Calculated properties

At the HSEsol level, Sn2O3 (space group #148) shows a formation energy of -1.53 eV/atom.
According to r2SCAN+rVV10, Cd4SeS3 (space group #115) has a formation energy of -0.77 eV/atom.